Simulation summary

PBEsol predicts that Hf₂ZnN (P6₃/mmc) has a crystallographic density D_x of 11.87 g cm⁻³, an energy relative to competing phases of 85 meV atom⁻¹ and a DOS(E_F) of 0.39 per eV per atom.
r2SCAN predicts that Ti₂Sn₃ (Cmce) has a crystallographic density D_x of 7.17 g cm⁻³, an energy relative to competing phases of -12 meV atom⁻¹, an energy of cohesion of 4.13 eV atom⁻¹ and a DOS(E_F) of 0.39 per eV per atom.
PBEsol predicts that Hf₉W₄B (P6₃/mmc) has a crystallographic density D_x of 14.84 g cm⁻³, an energy relative to competing phases of 25 meV atom⁻¹ and a DOS(E_F) of 0.68 per eV per atom.
r2SCAN gives BeZnGe₂As₄ (I4̄2m) a crystallographic density D_x of 5.12 g cm⁻³, an energy relative to competing phases of 15 meV atom⁻¹ and an energy of cohesion of 3.29 eV atom⁻¹.
r2SCAN predicts that ZrFe₆Ge₄ (R3̄m) has a crystallographic density D_x of 7.92 g cm⁻³, an energy relative to competing phases of 4 meV atom⁻¹, an energy of cohesion of 4.69 eV atom⁻¹ and a DOS(E_F) of 0.35 per eV per atom.
r2SCAN gives Zr₂MoPd (Fm3̄m) a crystallographic density D_x of 8.71 g cm⁻³, an energy relative to competing phases of 61 meV atom⁻¹, an energy of cohesion of 5.62 eV atom⁻¹ and a DOS(E_F) of 0.43 per eV per atom.
r2SCAN predicts that Mg₂Si₂AsP₃ (C2) has a crystallographic density D_x of 2.64 g cm⁻³, an energy relative to competing phases of 3 meV atom⁻¹ and an energy of cohesion of 3.72 eV atom⁻¹.
r2SCAN gives RaCa₂O₃ (P3̄m1) a crystallographic density D_x of 5.89 g cm⁻³, an energy relative to competing phases of 133 meV atom⁻¹ and an energy of cohesion of 5.21 eV atom⁻¹.
r2SCAN gives SrMgO₂ (P3₁21) a crystallographic density D_x of 3.91 g cm⁻³, an energy relative to competing phases of 127 meV atom⁻¹ and an energy of cohesion of 5.14 eV atom⁻¹.
r2SCAN predicts that CoNi₃Si₄ (Pm) has a crystallographic density D_x of 6.11 g cm⁻³, an energy relative to competing phases of 8 meV atom⁻¹, an energy of cohesion of 5.14 eV atom⁻¹ and a DOS(E_F) of 0.25 per eV per atom.
r2SCAN predicts that Sc₂Ge (Pnma) has a crystallographic density D_x of 4.47 g cm⁻³, an energy relative to competing phases of 81 meV atom⁻¹, an energy of cohesion of 4.71 eV atom⁻¹ and a DOS(E_F) of 0.44 per eV per atom.
r2SCAN+rVV10 predicts that SiSe (Pnma) has a crystallographic density D_x of 4.11 g cm⁻³, an energy of cohesion of 3.91 eV atom⁻¹ and a DOS(E_F) of 0.035 per eV per atom.